Calculated properties

At the r2SCAN+rVV10 level, VMnTe4 (No. 10) shows a states at Fermi level with spin-orbit coupling of 0.35 per eV per atom.